compound & case & functional & length of the developing aluminum–hydrogen bond [angstrom] & Mayer bond order (MBO) of the Al–H bond being formed \\
\hline
transition state of the gas-phase ligand exchange MoH2(EtCp)2 + Al(CH3)3 → MoH(EtCp)2(CH3) + AlH(CH3)2 & singlet reaction channel & ωB97X-D3(BJ) & 1.62 & 0.67 \\